| Crystal | Symmetry | System | Functional | Remark | Result |
|---|---|---|---|---|---|
| Ti2CuAl3 | P63/mmc | - | GGA-PBEsol | - | V/N 15 Å³/atom |
| CaTiF6 | C2/m | (100) surface, 4.1 Å film | HSEsol | doubtful: it includes the strain energy of another functional's geometry | surface energy γ 0.4 J/m² |
| tetragonal ordered Hf$_{0.25}$Zr$_{0.25}$Ti$_{0.5}$N | P4mm | - | HSE | - | average DOS within approximately ±0.2 eV of the Fermi level 0.321 states/eV per atom |
| orthorhombic VTiO$_{4}$ | Imm2 | (010) surface, d$_{slab}$ = 7.5 Å | SOGGA | - | calculated band gap 0.0 eV |
| tetragonal SnZn$_{2}$Ag$_{2}$ | P4/mbm | (100) surface, d$_{slab}$ = 11.8 Å | HSE12s | doubtful: it includes the strain energy of another functional's geometry | surface energy γ 0.4 J/m² |
| La$_{2}$OS$_{2}$ | - | (010)-oriented film, ca. 8 Å thick, in the ordered crystal's own setting, outermost S sites occupied by Se | PBEsol+D3(BJ) | - | valence band maximum below the vacuum level 4.8 eV |
| MgNb3O8 | Cm | - | vdW-DF-C09 | doubtful: it includes the strain energy of another functional's geometry | E$_{f}$ -2.9 eV atom⁻¹ |
| monoclinic ordered In$_{0.875}$Al$_{0.125}$P$_{0.875}$As$_{0.125}$ | Pm | neutral As antisite on the P site (AsP) (site 2 of 7), 32-site supercell, all Δμ = 0 relative to the elemental phases | HSE | doubtful: it includes the strain energy of another functional's geometry | ΔE$_{f}$ 0.0 eV |